DFT results

rMS-RPBEl run on TaMo5 (Cmmm), -1% biaxial strain in the (001) plane finished: density of states within about 0.2 eV of the Fermi energy = 0.484 states/eV per atom
SCAN run on InGeTe₂ (No. 166) finished: enthalpy of formation = -0.17 eV/atom
MACE-MPA-0 (machine-learned potential) run on B2 CoFe (Pm-3m), -1.2% biaxial strain in the (110) plane finished: energy difference ΔE with respect to the unstrained lattice = 4.633 meV/atom, mean in-plane stress (negative in compression) = -5.422 GPa
DFT-PBEsol run on GeSi₃C₃Sn (No. 8) finished: enthalpy of formation = 0.28 eV/atom